Formula & Space group & Theory & Lowest Γ-point phonon frequency excluding acoustic modes (imaginary reported as negative) [cm-1] & Linear birefringence (e-ray index minus o-ray index) \\
\hline
Rh3IrTi4As4 & P-43m & PBEsol & 121.3 & 0.000 \\